We ran r2SCAN meta-GGA on SrCaO2 (#166) (at p = 4 GPa) and found that its atomic volume is 14.9 Å3/atom.
When Mo2GeSi3 (#38) (uniaxial strain ∥ [100]: -0.8%) is calculated with SevenNet-0 (machine-learned potential), the atomic volume is 14.1 Å3/atom.